First-principles data

Crystal & Symmetry & Case & Theory & Remark & Wavenumber of the lowest-lying optical phonon at the Brillouin zone centre (negative if imaginary) [cm⁻¹] \\
\hline
copper mercury chloride (Cu2HgCl4) & I-42m, #121 & - & GFN1-xTB (tight binding) & doubtful: it relaxed to a cell whose proportions differ from the given one's by over 8% & 60.97 \\
BAs & P6_3/mmc, #194 & +3% (0001) biaxial strain & rev-vdW-DF2 & - & 26.23 \\
VMoN2 & P-3m1 & +3% biaxial strain in the (0001) plane, other dimensions held & PBEsol & - & 211.8 \\
MoTe2 & - & sheet, -0.8% uniaxial strain in its plane, at right angles to a shortest lattice vector & r²SCAN & - & 117.4 \\
WO3 & Pm-3m & +3% uniaxial strain along [111], other dimensions held & PET-MAD-S 1.6 (machine-learned potential) & - & -288.4 \\
zirconium titanium niobium nitride (Zr2Ti4NbN7) & R-3m, #166 & - & PET-OMAD-S (machine-learned potential) & - & 93.77 \\
Ta3VO10 & Pm & - & PET-OMat-S (machine-learned potential) & - & -63.12 \\
α-GaN & - & +1.5% (0001) biaxial strain & vdW-DF2 & - & 128.1 \\